Computed values

compound & symmetry & system & theory & remark & result \\
\hline
β-silicon nitride & - & interstitial Ir, q = 0, S = 1/2, approximately C1 symmetry & HSE & - & net unpaired spin on all iridium atoms combined 0.80 electrons; net unpaired spin on all nitrogen atoms combined 0.20 electrons; net unpaired spin on all silicon atoms combined 0.00 electrons \\
tetragonal STO & I4/mcm & Ir atom occupying a Ti lattice site, q = +2, S = 3/2, approximately C1 symmetry & PBEsol on HSE06 geometries & some of the distortion may be the host's own & net unpaired spin on all iridium atoms combined 1.37 electrons; net unpaired spin on all oxygen atoms combined 1.53 electrons; net unpaired spin on all strontium atoms combined 0.04 electrons; net unpaired spin on all titanium atoms combined 0.05 electrons \\